| Compound | Space group | Method | Remark | Result |
|---|---|---|---|---|
| Sc4SiBr6 | Pbam | r²SCAN+rVV10 | - | volume 28 Å3/atom |
| Rb2PbO3 | Pnma | r²SCAN shifted to the HSE06 gap | - | real part of the refractive index for E ∥ a at 589 nm 2.02; n (E ∥ b, λ = 589 nm) 1.93; index of refraction along c at a wavelength of 589 nm 1.96 |
| La2Ni4AgGe3 | P-4m2 | DFT (r2SCAN) | - | Fermi-level DOS projected onto La 5d orbitals (per eV per La atom) 0.69; Fermi-level DOS projected onto La 4f orbitals (per eV per La atom) 0.087; Fermi-level DOS projected onto Ni 3d orbitals (per eV per Ni atom) 0.72; Fermi-level DOS projected onto Ag 4d orbitals (per eV per Ag atom) 0.097; Fermi-level DOS projected onto Ge 4s orbitals (per eV per Ge atom) 0.044; Fermi-level DOS projected onto Ge 4p orbitals (per eV per Ge atom) 0.53 |
| Na4Tm3ScTe8 | R-3m | hybrid DFT (HSE06) | 4f levels left out | calculated band-gap energy 1.7 eV |